First-principles data

Compound & Case & Functional & Remark & Result \\
\hline
amorphous indium gallium oxide with an atomic In:Ga ratio of 1:1 & O atom (bonded to 1 In and 3 Ga; 3.93 Å from the defect) at interstitial H (charge -1; as a hydroxyl; nearest metals Ga at 2.5 Å, In at 2.6 Å, Ga at 2.8 Å, In at 3.2 Å and In at 3.3 Å) & r²SCAN & such values missed their lab check; a learned potential made the glass; metals trap two of the electrons, and in HSE06 such forms are almost never as stable as charge +1 & ¹⁷O C_Q -3.29 MHz; quadrupole asymmetry parameter η 0.60 \\
amorphous InGaZnO₄ quenched at 3 K/ps & O atom (bonded to 1 In, 2 Ga and 1 Zn at 1.93 to 2.40 Å), quenched, defect-free, sample ID 4 & r²SCAN & such values missed their lab check; a learned potential made the glass & ¹⁷O C_Q -2.66 MHz; quadrupole asymmetry parameter η 0.70 \\
amorphous 1:3:2 indium-gallium-zinc oxide & O atom (bonded to 2 In, 1 Ga and 1 Zn; 3.58 Å from the defect) at interstitial H (charge -1; as a hydroxyl; nearest metals Zn at 2.6 Å, Ga at 2.6 Å, Ga at 2.7 Å, In at 3.3 Å and In at 3.3 Å) & r²SCAN & such values missed their lab check; a learned potential made the glass; metals trap two of the electrons, and in HSE06 such forms are almost never as stable as charge +1 & ¹⁷O C_Q 2.14 MHz; quadrupole asymmetry parameter η 0.70 \\
amorphous 3:1:2 indium-gallium-zinc oxide & O atom (bonded to 3 In and 1 Ga at 2.04 to 2.22 Å), quenched, defect-free, sample ID 3 & LAK on r2SCAN geometries & such values missed their lab check; a learned potential made the glass & ¹⁷O C_Q -2.24 MHz \\
amorphous indium zinc oxide with an atomic In:Zn ratio of 5:1 & O atom (bonded to 3 In and 1 Zn; 3.51 Å from the defect) at interstitial H (charge -1; as a hydroxyl; nearest metals In at 2.7 Å, In at 2.8 Å, In at 2.8 Å, In at 2.8 Å and In at 2.9 Å) & r²SCAN & such values missed their lab check; a learned potential made the glass; metals trap two of the electrons, and in HSE06 such forms are almost never as stable as charge +1; includes a lasting rearrangement of the glass & ¹⁷O C_Q 2.08 MHz; quadrupole asymmetry parameter η 0.82 \\
amorphous In-Ga-Zn oxide (In:Ga:Zn = 5:1:6) & O atom (bonded to 3 In; 3.41 Å from the defect) at interstitial H (charge -1; as H on metal; nearest metals In at 2.1 Å, In at 2.2 Å, In at 2.2 Å, In at 2.9 Å and Zn at 2.9 Å) & HSE06 on r2SCAN geometries & such values missed their lab check; a learned potential made the glass; usually not the lowest form at this charge & ¹⁷O C_Q 3.40 MHz \\
amorphous indium zinc oxide with an atomic In:Zn ratio of 1:5 & O atom (bonded to 1 In and 2 Zn; 3.24 Å from the defect) at an O vacancy holding two H (charge 0; as two H on metals; the missing O was bonded to 3 In; nearest metals In at 2.0 Å, In at 2.3 Å, In at 2.8 Å, Zn at 3.5 Å and Zn at 3.6 Å) & LAK on r2SCAN geometries & such values missed their lab check; a learned potential made the glass & ¹⁷O C_Q 3.48 MHz \\
amorphous In-Ga-Zn oxide (In:Ga:Zn = 1:1:2) & O atom (bonded to 2 Ga and 1 Zn; 3.46 Å from the defect) at an O vacancy (charge +2; the missing O was bonded to 2 Ga and 1 Zn; nearest metals Zn at 1.9 Å, Ga at 2.2 Å, Zn at 2.5 Å, Zn at 2.6 Å and Ga at 2.9 Å) & LAK on r2SCAN geometries & such values missed their lab check; a learned potential made the glass; includes a lasting rearrangement of the glass & ¹⁷O C_Q 5.12 MHz \\